Q: What does DFT-PBEsol give for Rh_{Co} in CoHfRuSc [F-43m, cubic] (1 out of 8) (remark: doubtful)?
A: The ΔE_sub is -1.18 eV.

Q: What does DFT-HSE06 give for neutral V_{Se} in Ba2Cu2SSe2 [C2/m, monoclinic] (28-atom simulation cell, with respect to the elemental phases)?
A: The formation energy is 3.77 eV.

Task: estimate the M06-HF result for Na10CuAgAs4 [P2/m].
Answer: strong-absorption onset (α = 10 μm⁻¹) 5.688 eV, R(589 nm) 12.78 %, index of refraction n for 589 nm light 2.113, imaginary refractive index (589 nm) 0.000, index of refraction n for 193 nm light 3.191 and imaginary refractive index (193 nm) 1.282

Q: What does DFT (LDA) give for ordered Mg0.5Hg0.5Te [Pmn21, orthorhombic] (remark: doubtful: it includes the strain energy of another functional's geometry)?
A: The formation energy is -0.46 eV/atom.

Q: What does DFT-PBEsol give for the (100) surface plane of ordered Cd0.5Zn0.5S [Pmn21, orthorhombic] (d_slab = 5.9 Å)?
A: The E_vac − E_VBM is 6.11 eV.

Q: What does DFT-r2SCAN give for the (100) surface plane of Cs2H4Pt [P42/mnm, tetragonal] (d_slab = 12.2 Å)?
A: The E_vac − E_VBM is 4.33 eV.

Q: What does PET-MAD-S 1.6 (machine-learned potential) give for Sr_{Ra} (5-fold site) in Bi2CaRa2 [Cc, monoclinic] (1 out of 12)?
A: The ΔE_sub is -0.09 eV.

Q: What does HISS give for AuCo8 [I4/mmm, tetragonal]?
A: The calculated bandgap is 0.00 eV.